Calculations on LaScNi2Si4 (Amm2) with r2SCAN yield an elastic stiffness C44 of 68.6 GPa, an elastic stiffness C55 of 77.5 GPa and an elastic stiffness C66 of 61.6 GPa. Calculations on intermetallic SrCaNi₈Sn₄ (#97) with r2SCAN yield a reflectance at 450 nm of 37 %, a reflectance at 550 nm of 39 %, a reflectance at 633 nm of 43 % and a reflectance at 650 nm of 45 %. With r2SCAN+rVV10, we obtain for barium lead bromide (Ba₃PbBr₈) (#139) a formation energy from the elements of -2.15 eV atom⁻¹. Calculations on intermetallic PtGa₅ (#140) with r2SCAN yield an imaginary part of the dielectric constant due to interband transitions at 0.5 eV of 18, an imaginary part of the dielectric constant due to interband transitions at 0.75 eV of 30, an imaginary part of the dielectric constant due to interband transitions at 1 eV of 30, an imaginary part of the dielectric constant due to interband transitions at 1.25 eV of 50, an imaginary part of the dielectric constant due to interband transitions at 1.5 eV of 45 and an imaginary part of the dielectric constant due to interband transitions at 2 eV of 42. Calculations on La2AsSe (R-3m) with r2SCAN+rVV10 yield an unscreened plasma frequency of 4.19 eV, a root-mean-square Fermi velocity of 7.09 ×10⁵ m/s, a product of resistivity and mean free path of 20.4 ×10⁻¹⁶ Ω m², a lowest Drude plasma frequency of 4.14 eV, an ωp,max of 4.29 eV and a figure of merit ρλ along the optimal transport axis of 19.3 ×10⁻¹⁶ Ω m². Calculations on Ca6Au3Zn (P21/m) with r2SCAN yield a volume per atom of 29.1 Å3/atom. With r2SCAN+U, we obtain for europium manganese antimonide (EuMn₂Sb₂) (#164) a mean Eu spin moment together with the spin it induces in its surroundings of 7.03 μ_B and a mean Mn spin moment together with the spin it induces in its surroundings of 4.67 μ_B. With r2SCAN, we obtain for intermetallic VCoPdPt (#119) a 400–700 nm absorption cross section per volume of a sphere in water in the small-particle limit of 9.8 μm²/μm³ and a 700–1350 nm absorption cross section per volume of a sphere in water in the small-particle limit of 2.8 μm²/μm³.